First-principles data

YAu (space group Pm-3m), on the lattice of YCu by PET-OMAD-S (machine-learned potential) -> K<sub>0</sub> 143 GPa
CaPd<sub>2</sub>P<sub>2</sub> (space group I4/mmm, tetragonal) by GGA-PBEsol -> K<sub>0</sub> 128 GPa
ScAuGa (space group P6<sub>3</sub>mc, hexagonal) by PET-OMat-S (machine-learned potential) -> K<sub>0</sub> 95 GPa
TaNbMoC<sub>2</sub> (space group R3m, rhombohedral) by PET-OMat-S (machine-learned potential) -> K<sub>0</sub> 265 GPa